Computed values

Formula; Case; Method; Remark; C_Q(⁷¹Ga) [MHz]
non-crystalline Ga-Zn oxide of metal composition Ga:Zn = 5:1; "Ga atom (bonded to 5 O; to 6 O without the defect; 2.15 Å from the defect) at an O vacancy (charge +2; the missing O was bonded to 3 Ga; nearest metals Ga at 2.2 Å, Ga at 2.4 Å, Ga at 2.5 Å, Ga at 2.5 Å and Ga at 2.8 Å)"; HSE06 on r2SCAN geometries; "such values missed their lab check; a learned potential made the glass; includes a lasting rearrangement of the glass"; -12.7